Task: estimate the HSE06 result for Ni on Al's site in wurtzite AlN (P63mc) (charge -1, spin 1, about Cs symmetry, nucleus: Al with 4 N at 1.85 to 1.92 Å, 3.06 Å from the atom with the most spin) (remark: the isotropic part lacks core polarization).
Answer: principal ²⁷Al hyperfine value (smallest in size) -0.76 MHz, principal ²⁷Al hyperfine value (middle in size) -2.26 MHz and principal ²⁷Al hyperfine value (largest in size) -2.64 MHz

Q: What does HSE06 give for F on O's site next to N on O's site in theta-Al2O3 (C2/m) (charge +1, spin 1/2, on the O site with 3 Al at a mean 1.83 Å and the O site with 3 Al at a mean 1.79 Å, about C1 symmetry, nucleus: Al with 4 O at 1.86 to 1.99 Å and 1 N at 1.88 Å, 1.88 Å from the atom with the most spin) (remark: the isotropic part lacks core polarization)?
A: The principal ²⁷Al hyperfine value (smallest in size) is -32.2 MHz, the principal ²⁷Al hyperfine value (middle in size) is -33.3 MHz and the principal ²⁷Al hyperfine value (largest in size) is -34.8 MHz.